Calculated properties

formula	space group	case	functional	binding energy of one added N atom [eV]	volume that one added N atom takes up [Å³]	change of the cell's net moment with one N atom added [μB]
Zr₂₅Pd₃Ge₁₂	Ama2	Nᵢ defect	r²SCAN	4.36	-1.2	0.78